Compound, System, Functional, Remark, Thermochemical threshold at 0 K [eV]
the gas-phase dissociative ionization e⁻ + Si2H3 → SiH2 + SiH⁺ + 2 e⁻, parent molecule: disilenyl radical, CCSD(T)//ωB97X-D3(BJ), not checked against measurements, 10.28
gas-phase EI fragmentation MoF4(NH2) + e⁻ → [MoF3(NH2)]⁺ + F + 2e⁻, -, ωB97M-V//ωB97X-D3(BJ), not checked against measurements, 12.78